Computed values

Within GGA-PBEsol, the (010) facet of ordered GeS0.4Te0.6 (Cm, No. 8) (6.0 Å film) is found to have an electron affinity of 4.26 eV.
Within PBE+D3(BJ), the (0001) facet of ilmenite-type magnesium metastannate (R-3, No. 148) (4.7 Å film) is found to have a calculated smallest direct gap of 3.266 eV.
The (110) facet of cobalt monogermanide (CoGe) (Pm-3m, No. 221) (12.2 Å film) was studied in GGA-PBEsol, where its mean distance to the nearest neighbour equals 2.425 Å, its distance between the film's outermost nuclei equals 10.48 Å and its shortest distance between two atoms equals 2.339 Å.
A sheet of ScGe2SbSe5 (P3m1) (1 layer) was studied in LDA (remark: doubtful), where its electron affinity equals 5.67 eV.
The (111) facet of atokite (Pd3Sn) (7.0 Å film) was studied in GGA-PBE, where its mean distance to the nearest neighbour equals 2.818 Å, its distance between the film's outermost nuclei equals 4.660 Å and its shortest distance between two atoms equals 2.811 Å.
A nanosheet of MoSeTe (P63mc, No. 186) (1 layer) was studied in optB86b-vdW (remark: doubtful: it includes the strain energy of another functional's geometry), where its formation energy equals -0.35 eV per atom.
YLuNi2Sb2 (P-4m2) was studied in GGA-PBEsol, where its volume equals 20.1 Å³ per atom.
Within MACE-MPA-0 (machine-learned potential), the (001) surface of Ge7Si (C2/m) (8.0 Å film, hydrogen-capped) is found to have a surface energy relative to the bulk and H2 molecules of 0.315 J/m².